Simulation summary

Crystal & Space group & Case & Functional & Remark & Result \\
\hline
H/Si(111) (1 ML, one H on each top Si) & - & Ta atom (bonded to 5 F and H) of intact adsorbed TaF5, coverage 0.87 × 10¹⁴ cm⁻² & r2SCAN ΔSCF on r2SCAN+rVV10 geometries & its lab check passed, but had no case like this; its calibration, in a metal, may not carry over; less sure, as electrons probably drifted into a level that the hole pulls down; less sure for a transition metal in a compound & core-level Ta 4f7/2 binding energy (from the vacuum level of the adsorbate-free surface, calibrated to one measured line) 33.36 eV \\
hexagonal La2O3 & P-3m1 & N on O's site next to Si on La's site, charge +2, at a 4-fold site of O, C1 symmetry, local vibrational mode: the 4th highest of 5 & r²SCAN & its lab check passed, but had no case like this & harmonic wavenumber 770 cm-1; harmonic wavenumber (³⁰Si in place of ²⁸Si at the defect's Si) 761 cm-1; harmonic wavenumber (¹⁵N in place of ¹⁴N at the defect's N) 769 cm-1; harmonic wavenumber (¹⁸O in place of ¹⁶O at an O 1.66 Å from the defect's Si) 753 cm-1 \\
aniline adsorbed on Cu(100), with half a layer of Cl in fourfold hollows (c(2×2)) & - & adsorbed as the whole molecule, 0.99 per square nanometre & rev-vdW-DF2 & not checked against measurements & adsorption energy (negative if bound) -0.49 eV \\
ordered AlSb$_{0.125}$As$_{0.875}$ & F$\bar{4}$3m, no. 216 & point defect C$_\text{i}$, alloy with ordered site occupancies & r²SCAN & - & distance from the C atom to its nearest neighbour, As (charge +1) 1.85 Å; distance from the C atom to its nearest neighbour, As (charge 0) 1.86 Å; distance from the C atom to its nearest neighbour, As (charge -1) 1.94 Å; distance from the C atom to its nearest neighbour, Al (charge -2) 1.93 Å \\
the second transition state in the aqueous cleavage of the Si-Si bond of Si(SiH3)(OH)2-SiH3 (a cluster model of silicon) by F⁻ & - & 4 further explicit waters, etchant at 1 mol/L, associative path; at this point: Si-Si breaks & ωB97M-V/SMD//B3LYP-D4 & - & Si-Si Wiberg bond order (bond to the leaving group) 0.22; intrinsic atomic orbital charge on the central Si 1.49 e; intrinsic atomic orbital charge on the leaving Si -0.24 e \\
the reaction Al(CH3)3F* → Al(CH3)2F* + CH3* on Mo(321) & - & - & r2SCAN+rVV10//rev-vdW-DF2 & the same calculation in rev-vdW-DF2 missed its lab check; a bond is so stretched that an adsorbate may be little more than its pieces & activation barrier from the adsorbed reactant 0.03 eV \\
F-bearing amorphous Al$_2$O$_3$, rearranged & - & one impact of a neutral 25 eV Ar atom, normal incidence, aimed at a point 0.1 Å from the middle of the widest gap between the top atoms, trajectory passing 0.39 Å from Al 1.4 Å below the top and 1.55 Å from O 0.9 Å below the top, slab at 0 K, depth measured down from the host's highest atom, negative above it & r2SCAN molecular dynamics & one trajectory, not a mean; a learned potential made the glass & kinetic energy of the slab (at 241.7 fs) 8.15 eV \\
B-Ta$_2$O$_5$ & C2/c, no. 15 & point defect Ru$_\text{i}$, μ$_i$ = μ$_i$(pure element) for every species & HSE & a lower state may be missing; a hybrid suits this metal reservoir poorly; not checked against measurements & formation energy with Fermi level in mid gap -0.13 eV \\
amorphous Si$_2$N$_2$O terminated by 1.7 NH$_2$, 3.4 OH and 3.4 NH per nm² & - & recoil ejection of H from the surface, H knocked outward at 0° to the surface normal, starting 1.06 Å below the highest atom, 1 H-O bond to the substrate, 1.18 nm² supercell at 0 K & r2SCAN molecular dynamics & not checked against measurements; a learned potential made the glass & outward kinetic energy left to the H once it has escaped (estimated after a recoil of 7.368 eV) 0.01 eV; outward kinetic energy left to the H once it has escaped (estimated after a recoil of 7.773 eV) 0.54 eV \\
AlAs & F$\bar{4}$3m, no. 216 & substitutional Si on the As site at the Al-core 90° Shockley partial, Burgers vector 1/6⟨112⟩, line along ⟨110⟩, glide plane (111), core structure: glide set, with the double-period reconstruction, one defect per 16.1 Å of line & dielectric-dependent r2SCAN hybrid on r2SCAN geometries & the same calculation in r2SCAN missed its lab check in Si; includes the potential of a charged line, which depends on the cell & binding energy to the dislocation (positive if they attract, Fermi level at mid-gap, charge +1 at the core and -1 in the bulk) 0.74 eV \\
TiN(111) terminated by a full NH layer at the next N lattice sites & - & reaction N-H* + ZrCp(NMe2)3 → N-Zr(C5H5)(NMe2)2* + HNMe2 (first ligand exchange), surface supercell of 0.93 nm² & r2SCAN+rVV10 & - & length of the new Zr-N bond in the product 2.11 Å \\
subsurface interstitial S under the N-terminated ε-TaN(10-11) surface & - & 1.2 S atoms/nm², most stable site 2.15 to 4.3 Å deep & RPBE on rescaled rev-vdW-DF2 geometries & the same calculation in rev-vdW-DF2 missed its lab check on pure metals & absorption energy (S taken from gaseous H2S minus H2, negative if exothermic) 6.43 eV; energy relative to S on the surface 9.00 eV \\
initially clean anatase TiO$_2$(001) after adsorption of 7.0 HF/nm² & - & cell area 1.28 nm² & HSE06//r2SCAN+rVV10 & a rebuilt layer, which a real surface needn't reach; the starting surface has a lower form & highest occupied level of the slab's upper half (relative to vacuum) -8.39 eV; lowest unoccupied level of the slab's upper half (relative to vacuum) -4.51 eV \\
MoP & P$\bar{6}$m2, no. 187 & Bi diffusing by the vacancy mechanism, occupying the P lattice site, associated with a missing P atom & optB86b-vdW on r2SCAN geometries & the same calculation in r2SCAN missed its lab check & activation energy of diffusion at a fixed vacancy concentration 2.35 eV \\
h-BN & P6$_3$/mmc, no. 194 & Be$_\text{B}$-Be$_\text{B}$, at the measured lattice, charge 0, spin 1, about C1 symmetry, nucleus: B with 3 N at 1.42 to 1.44 Å, 1.42 Å from the atom with the most spin & HSE & in a test radical the isotropic part was over 25% off the all-electron value & isotropic ¹¹B hyperfine coupling a -11.3 MHz; axial ¹¹B hyperfine coupling b (A∥ = a + 2b) 1.91 MHz \\
ordered Hf$_{0.5}$Zr$_{0.5}$O$_2$ & Pc, no. 7 & Al$_\text{Zr}$-Ti$_\text{Hf}$, polar orthorhombic phase, Hf and Zr in alternate (001) planes, charge -1, atom: Ti with 7 O at 1.89 to 2.62 Å, part of the defect & HSE06 ΔSCF on r2SCAN geometries & such values missed their lab check, which had only other elements & core-level Ti 2p binding-energy shift (relative to Ti on Hf's site at charge 0) -0.41 eV \\
otherwise H-terminated Si(110) & - & reaction CH3* + H* → CH4(g) (recombinative desorption) at two top atoms that face each other across a trough (Si-CH3 and Ge-H), simulation cell of area 1.25 nm² & r2SCAN+rVV10 & its k-points omit Γ, so the gap may be too wide & highest occupied level of the slab (before the step, relative to vacuum) -5.17 eV; lowest unoccupied level of the slab (before the step, relative to vacuum) -3.11 eV; highest occupied level of the slab (after the step, with any gaseous product gone, relative to vacuum) -5.07 eV \\
zinc-blende GaP & - & Mg$_\text{Ga}$-Mg$_\text{Ga}$, charge -1, spin 1/2, about C2v symmetry, nucleus: Ga with 4 P at 2.31 to 2.37 Å, 2.31 Å from the atom with the most spin, mean of 2 alike & HSE & probably depends on the cell's size; the isotropic part lacks core polarization & principal ⁶⁹Ga hyperfine value (smallest in size) -46.7 MHz; principal ⁶⁹Ga hyperfine value (middle in size) -47.7 MHz; principal ⁶⁹Ga hyperfine value (largest in size) -51.0 MHz \\
diamond-cubic Ge & - & point defect Nb$_\text{Ge}$, at the measured lattice, charge -1, spin 1, about Td symmetry, nucleus: Ge with 4 Ge at 2.44 to 2.45 Å, 4.04 Å from the atom with the most spin, mean of 12 alike & PBEsol on HSE06 geometries & the isotropic part lacks core polarization & isotropic ⁷³Ge hyperfine coupling a -10.9 MHz; axial ⁷³Ge hyperfine coupling b (A∥ = a + 2b) -0.25 MHz \\
one N atom on free-standing graphene with a divacancy whose 4 rim atoms each carry one H & - & - & RPBE-D3(0) on r2SCAN+rVV10 geometries & barely checked against measurements; a lower state that displaces an atom of the sheet isn't counted & binding energy (at its deepest site, against the free atom, positive if bound) 1.60 eV; energy relative to ½ N2 (at its deepest site) 3.43 eV; energy relative to an adatom on the pristine sheet (at its deepest site) -0.94 eV \\
a single Ru adatom on Pt(111) under 1.5% of biaxial compression & - & - & transition-state theory on PBEsol with r2SCAN+rVV10's prefactor & not checked against measurements & rate per path of hopping in the easiest direction (25 °C) 4.5e+08 s⁻¹; rate per path of hopping in the easiest direction (100 °C) 2.6e+09 s⁻¹; rate per path of hopping in the easiest direction (250 °C) 1.9e+10 s⁻¹; rate per path of hopping in the easiest direction (400 °C) 5.6e+10 s⁻¹ \\
Ge on Si's site near the interface of pseudomorphic Si0.5Ge0.5 on Si(001) & - & 2.0 Å into the Si from interface 1, Si coordination 4 & HSE & one site in one model & net spin moment (charge state 0) 0.00 μB; length of the Ge atom's shortest bond, to Si (charge state 0) 2.393 Å; intrinsic atomic orbital (IAO) charge of the Ge atom (charge state 0) -0.09 e \\
SiHCl$_3$* on Co/Si-terminated CoSi(100) precovered with 3.4 CH$_2$CHCH$_2$/nm² & - & A = 1.17 nm² & r2SCAN+rVV10//rev-vdW-DF2 & the same calculation in rev-vdW-DF2 missed its lab check on clean surfaces; the layer rearranges into a higher form than its reference, and a lower one may exist; a pose with a barely broken bond is lower; an adsorbed state may be short-lived; it may split as it lands; the slab's lower magnetic state isn't used & change in adsorption energy from the clean surface (positive if weaker) 0.13 eV \\
W$_2$C & P$\bar{3}$1m, no. 162 & point defect Li$_\text{i}$ & r²SCAN & - & Bader charge of Li 0.76 e; magnetic moment of Li 0 μB; relaxation volume 6.6 Å³; shortest Li-C distance 2.16 Å; shortest Li-W distance 2.37 Å \\
monoclinic ZrO$_2$ & P2$_1$/c, no. 14 & point defect Ir$_\text{Zr}$, μ$_{tot}$(q = -1) = 0 μB, μ$_{tot}$(q = -2) = 1 μB & HISS & a lower electronic state was found; one charge is never the lowest (negative U); from an extrapolated curve; such values missed their lab check & relaxation energy (charge -2, from the geometry of charge -1) 1.97 eV \\
gas-phase ion-pair formation e⁻ + W(CO)5(NMe3) → W(CO)4(NMe3)⁻ + CO⁺ + e⁻ & - & - & ωB97M-V//ωB97X-D3(BJ) & not checked against measurements & thermochemical threshold energy at 0 K 14.71 eV \\
bare CoSi2(111), ending in a Si-Co-Si trilayer & - & surface Si atom (bonded to Co, and to 2 Cl and P of the adsorbate; 1.1 Å above the adsorbate-free surface's top heavy atom) beside reacted PCl3 (split into P (on Co and Si), 2 × Cl (on Si) and Cl (on Co and Si)), coverage 0.91 per nm² & r2SCAN ΔSCF on r2SCAN+rVV10 geometries & its lab check passed, but had no case like this; other products may be lower & core-level Si 2p3/2 binding energy (from the Fermi level, calibrated to one measured line) 100.72 eV; core-level Si 2p3/2 binding-energy shift (relative to the substrate's own line) 1.33 eV; initial-state part of the Si 2p3/2 shift (relative to the substrate's own line) 1.16 eV; final-state (screening) part of the Si 2p3/2 shift (relative to the substrate's own line) 0.17 eV \\
thermal ALD of MoSi2 on Si-terminated hexagonal MoSi2(10-11) from MoH2Cp2, then SiHCl3, then H2 & - & doses: 10 Pa for 2 s then 100 Pa for 10 s then 100 Pa for 10 s, with 5 s purges & a mean-field microkinetic model on r2SCAN+rVV10//rev-vdW-DF2 (worse than guessing on published processes) & this model missed its lab check; growth from the precursor alone may be false; the model has no sink for the precursor's carbon, so any that stays limits growth; some by-products' volatility is assumed; no growth of MoSi2, with solid C favoured; that may be false, as this functional puts deposition too far uphill; not yet steady & net Mo growth per cycle (400 °C) 0.013 atoms/nm²; net Si growth per cycle (400 °C) 0.025 atoms/nm² \\
α-cristobalite SiO$_2$(101) surface with 4.9 single silanol groups per nm² & - & band of the bend of OH bonded to Si (mixed with the Si-O stretch of OH bonded to Si; motion of the slab's own bonds; 5 modes per cell) at the reacting site after the step Zr-O-H* + HfCl4 → Zr-O-HfCl3* + HCl (earlier: ZrCl4 binds at O-H and loses Cl as HCl, then H2O replaces the grafted group's Cl with OH, releasing HCl (three times)), simulation cell of 1.6 nm² & r2SCAN+rVV10 & such values missed their lab check in r2SCAN+rVV10; the product may have lower forms & harmonic wavenumber of the band's lowest mode 864 cm-1; harmonic wavenumber of the band's highest mode 930 cm-1; harmonic wavenumber (as seen by a field normal to the surface) 910 cm-1; harmonic wavenumber (as seen by a field parallel to the surface) 905 cm-1 \\
zinc-blende GaAs & F$\bar{4}$3m, no. 216 & Be$_\text{Ga}$-Sn$_\text{Ga}$, charge 0, Cs symmetry, local vibrational mode: the 2nd highest of 3 & r²SCAN & - & harmonic wavenumber 476 cm-1; harmonic wavenumber (64-site cell, one k-point) 489 cm-1 \\
hydroxylated ($\bar{1}$11) face of monoclinic-phase HfO$_2$ bearing 2.3 terminal and 2.3 bridging OH groups per square nanometer & - & N atom (in C9H23HfN3; bonded to 2 C and Hf, and to Hf of the surface; one of 2 alike) of the adsorbed product of the step O-Hf(NEtMe)3* + O → O-Hf(NEtMe)2(NMeCHMe)* + OH (earlier: Hf(NEtMe)4 binds at O-H and loses NEtMe as HNEtMe), coverage 0.76 × 10¹⁴ cm⁻² & r2SCAN ΔSCF on r2SCAN+rVV10 geometries & not checked against measurements; the product may have lower forms & core-level N 1s binding-energy shift (relative to N bonded to 2 C and Hf in gaseous Hf(NEtMe)4) 0.19 eV; initial-state part of the N 1s shift (relative to N bonded to 2 C and Hf in gaseous Hf(NEtMe)4) 1.22 eV; final-state (screening) part of the N 1s shift (relative to N bonded to 2 C and Hf in gaseous Hf(NEtMe)4) -1.03 eV \\
the gas-phase ligand exchange GeH2Cl2 + SiH4 → GeH3Cl + SiH3Cl & - & - & ωB97X-D3(BJ) & - & activation entropy at 298 K and 1 bar (from separated reactants, singlet path) -131.6 J/(mol K); zero-point contribution to the activation enthalpy (from separated reactants, singlet path) 6.4 kJ/mol \\